First-principles data

C [Fd-3m], B on C's site next to interstitial H, charge 0, C1 but nearly Cs symmetry, local vibrational mode: the highest of 3, an asymmetric C-H-B stretch by r²SCAN => fraction of the mode's kinetic energy localized on the defect's H atom 0.94, fraction of the mode's kinetic energy localized on the defect's B atom 0.03, angle of the mode eigenvector to a ⟨111⟩ axis at the defect's hydrogen atom 12 degrees
amorphous InGaZnO4 (cooled at 3 K/ps), H atom (neighbours In at 1.77 Å (which has 5 O); nearest O at 2.44 and 2.62 Å) at an O vacancy holding one H (charge 0; as H on metal; the missing O was bonded to 1 In, 1 Ga and 2 Zn; nearest metals Ga at 1.8 Å, Zn at 2.1 Å, In at 2.4 Å, Zn at 2.5 Å and Ga at 3.5 Å) by HSE06 on r²SCAN geometries (remark: a learned potential made the glass; it may ionize in a larger cell; this form is never the stable one in HSE06) => Ns↑ − Ns↓ in the atom's PAW sphere 0.015 electrons
adsorbed CF2 on Si(111):Cl with every surface Si site bearing one Cl, molecularly adsorbed at 0.87 per nm² by r²SCAN+rVV10 (remark: at best metastable, as a reacted form is lower in r2SCAN+rVV10) => total Bader charge summed over the adsorbate atoms, net of nuclear charge -0.01 e, vacuum level shift ΔE_vac due to adsorption 0.05 eV
SiOCH, modeled as methylated amorphous SiO2 with 2.8 Si-CH3 and 1.4 OH per nm², bis(diethylamino)silane adsorbed, 1.45 nm² supercell, gas pressure 10 Pa by transition-state theory on HSE06-D3(BJ)//r²SCAN+rVV10 (remark: not checked against measurements; one patch of a glass that a learned potential made; the slab may have a lower form) => log10 of the fractional coverage of physisorbed or chemisorbed intact molecules in equilibrium with the gas at 250 °C, not counting reactions -5.7
polar o-HfO2 with 6.25% of the cations replaced by Si, film constrained in plane to the (111) net of the polar phase, biaxially strained by 0%, own lowest-energy orientation, alloy modeled by one Hf30Si2O64 SQS by r²SCAN+rVV10 (remark: not checked against measurements) => relative energy with respect to the ferroelectric Pca2_1 film 0.0 meV per formula unit
clean (100) surface of TiN, MoCl5 adsorbed on a full inhibitor layer of bis(dimethylamino)dimethylsilane (bound by SiMe2(NMe2)2 → SiC4H12N* + C2H6N*; 1.1 per nm²), A = 1.78 nm² per cell by optB88-vdW//r²SCAN+rVV10 (remark: not checked against measurements) => energy change on adsorption of the intact molecule (negative if bound) -3.90 eV
rutile GeO2, Sb at the Ge position, charge state +1 by HSE => Sb–O distance to the 4 nearest O neighbors 1.94 Å, k_stretch(Sb–O) for the 4 nearest O atoms 15.5 eV/Å², d(Sb–O) for the 5th–6th nearest O atoms 1.95 Å, Sb–O stretching force constant for the 5th to 6th nearest O atoms 13.1 eV/Å²
SiBr adsorbed on Si-terminated t-MoSi2(112) by rev-vdW-DF2 (remark: the surface itself rearranges) => shortest Si_ads–Si_surf distance 2.39 Å, shortest adsorbate-to-substrate Si–Mo bond distance 2.65 Å, Si–Br bond distance in the adsorbate 2.27 Å
a free-standing (110) film of 8 cation layers cut from monoclinic (P21/c) HfO2, at +1.5% biaxial strain, bare by HSE06 on r²SCAN+rVV10 geometries (remark: this method missed its lab check; the k-mesh can miss a band edge) => ionisation energy I from bulk Ev (mean of top and bottom faces) 6.80 eV
the gas-phase dissociative ionization e⁻ + Mo(CO)3(NH3) → Mo(CO)2(NH3) + CO⁺ + 2 e⁻ by PBE0-D3(BJ)//ωB97X-D3(BJ) (remark: not checked against measurements; a ground state's spin is unsure) => thermodynamic threshold energy at 0 K 16.74 eV
CHCHCHCHC on Ru(10-15) by RPBE//rev-vdW-DF2 (remark: the same calculation in rev-vdW-DF2 missed its lab check) => formation energy referenced to gas-phase CH4 and H2 5.60 eV
Al2O3, Al recoil, corundum-type, 190-atom simulation cell at 0 K, primary knock-on atom bonded to 6 O, launched ~3° off [10-10] and 37° off the vector to a bonded neighbour, aimed to miss the Al atom 2.7 Å ahead by 0.6 Å by r²SCAN molecular dynamics (remark: this method missed its lab check in oxides) => displacement threshold Td for residual damage of any type 84.8 eV, threshold displacement energy for Frenkel pair formation (not necessarily involving the struck atom) 84.8 eV
gas-phase reaction [GaF3]2 → 2 GaF3 by ωB97M(2)//PBE0-D3(BJ) => dissociation enthalpy at 298 K 167.3 kJ/mol
gas-phase reaction cyclo[CH(SiH3)CHCHCHCH] → cyclo[C(SiH2)CHCHCHCH] + H2 by PBE0-D3(BJ) (remark: not checked against measurements) => reaction enthalpy ΔrH at T = 298 K 190.5 kJ/mol, molar reaction entropy at 298 K, 1 bar 118 J/(mol K)
4H-SiC [P63mc], Cu on Si's site, 4H polytype, charge 0, spin 3/2, on the hexagonal site of Si, about C3v symmetry, nucleus: Si with 4 C at 1.86 to 1.89 Å, 3.09 Å from the atom with the most spin, mean of 6 alike by HSE (remark: the isotropic part lacks core polarization) => ²⁹Si HFC Axx (principal value of smallest magnitude) 4.16 MHz, intermediate-magnitude principal value of the ²⁹Si hyperfine tensor 5.65 MHz, silicon-29 hyperfine interaction along the principal axis of strongest coupling 5.75 MHz
neutral Ne atom interacting with a neutral Cu atom in vacuum, lowest electronic state found, head-on collision, vs. center-of-mass energy by scalar-relativistic LDA (remark: not checked against measurements) => r_min(E = 1 eV) 1.717 Å, r_min(E = 3 eV) 1.499 Å, r_min(E = 10 eV) 1.269 Å, r_min(E = 30 eV) 1.063 Å, r_min(E = 100 eV) 0.829 Å, r_min(E = 300 eV) 0.607 Å
amorphous Si3N4 with surface densities of 4.3 NH2 and 4.3 NH per nm², reaction [C5HF6O2]* + Hf(NMe2)4 → NMe2* + [C5HF6O2]Hf(NMe2)3 (Hf(NMe2)4 = tetrakis(dimethylamido)hafnium) at a full inhibitor layer of hexafluoroacetylacetone (enol) (bound by Hhfac + NH2* → C5HO2F6* + NH3; 1.7 per nm²), less one molecule per cell,, 1.16 nm² supercell, gas pressure 10 Pa by transition-state theory on rev-vdW-DF2//r²SCAN+rVV10 (remark: not checked against measurements; from a constrained structure, not a true saddle; its edge-sharing tetrahedra may be unusually reactive; one patch of a glass that a learned potential made; the slab has a lower form; with estimated vibrations) => log10 of the first-order rate constant for reaction of the adsorbed species, in s⁻¹, at 250 °C -13.4
Pt2Al3 [P-3m1], carbon displaced off-center from the aluminum lattice site, Wyckoff position 1a of Al by RPBE (remark: not checked against measurements) => formation energy relative to the most stable C site in the extreme Pt-rich limit, where a native defect has zero formation energy 0.42 eV, formation energy relative to the most stable C site in the extreme Al-rich limit, where a native defect has zero formation energy 3.50 eV, ΔEf relative to the most stable C site (midpoint chemical potentials) 1.54 eV
aqueous equilibrium [MoO2(C6H4O2)(OH)(H2O)]⁻ ⇌ [MoO3(C6H4O2)]²⁻ + H2O + H⁺, ligand, in any protonation state: catecholate by PBE0-D3(BJ)/SMD//B3LYP-D4 with 12 explicit outer waters (remark: the same calculation in ωB97M-V/SMD missed its lab check; the method's mean absolute error on like measurements is 2.2 log units) => acid dissociation constant (pKa) at 25 °C 3.6
vacancy-compensated Be-doped Pca2₁ HfO2, Be on 9.38% of cation sites and vacancies on 4.69% of O sites, zero stress, single Hf29Be3O61 SQS, single domain, axis 1 ∥ long axis, axis 3 ∥ P (fluorite reference) by GGA-PBEsol (remark: not checked against measurements; the polar phase is strongly distorted; a more distorted form of the stress-free polar phase is lower) => stress-form piezoelectric constant (e33) -0.75 C/m2, stress-form piezoelectric constant (e31) -0.69 C/m2, stress-form piezoelectric constant (e32) -0.84 C/m2, stress-form piezoelectric constant (e15) -0.01 C/m2, stress-form piezoelectric constant (e24) 0.59 C/m2
TaNCl3* + H* → TaNCl2* + HCl* on the N-terminated ε-TaN(10-11) surface by rev-vdW-DF2 (remark: this method missed its lab check; probably too high; only an estimate, as no saddle converged; a reactant or product has no intact minimum) => reaction barrier referenced to the separately adsorbed reactants 3.07 eV
bare Mo(110) slab, tricarbonyl(trimethylenemethane)ruthenium adsorbed on a full inhibitor layer of acetic acid (bound by AcOH → C2H3O* + O* + ½ H2; 3.9 per nm²), 1.54 nm² supercell, gas pressure 10 Pa by transition-state theory on optB88-vdW//r²SCAN+rVV10 (remark: not checked against measurements; the inhibitors move aside, over an unknown barrier; with estimated vibrations) => log10 of the fractional coverage of physisorbed or chemisorbed intact molecules in equilibrium with the gas at 250 °C, not counting reactions -8.4
gaseous YF3, name: yttrium trifluoride by ωB97M-V//ωB97X-D3(BJ) (remark: not checked against measurements) => vertical ionisation energy (VIE) 13.46 eV, VEA 0.68 eV, adiabatic electron affinity (AEA) 0.90 eV, anion vertical detachment energy 1.15 eV
reaction Ti(CH3CH(CH2)CH3)(CH3)Cl2* → Ti(CH3C(CH2)CH3)(CH3)Cl2* + H* on Al-terminated γ-TiAl(110) by rev-vdW-DF2 (remark: further bonds break past the saddle) => breaking C-H bond distance at the TS 1.53 Å, magnitude of the TS imaginary frequency with the slab atoms held fixed 490 cm-1, q_ads(TS), net Bader charge -1.52 e, E_ZPE(TS) − E_ZPE(IS) -0.13 eV